First-principles data

According to HSE06+D3, Ca4Cd5O8(OH)F (P-3m1) has a calculated energy band gap of 2.22 eV.